A surface Ti atom (bonded to 4 O and 2 F, and to O of the adsorbate; 1.5 Å below the adsorbate-free surface's top heavy atom) beside intact adsorbed MeOH on fluorinated (110) face of rutile-phase TiO2 carrying 5.2 terminal and 5.2 bridging fluorine atoms per square nanometer (adsorbed at a surface density of 0.87 × 10¹⁴ per cm²) was studied in PBEsol ΔSCF on r2SCAN+rVV10 geometries (remark: its lab check passed, but had no case like this; one of several forms of this termination; the surface is metastable, as it has a lower form; less sure, as electrons probably drifted into a level that the hole pulls down; less sure for a transition metal in a compound), where its Ti 2p3/2 BE shift from the substrate signal equals 0.72 eV.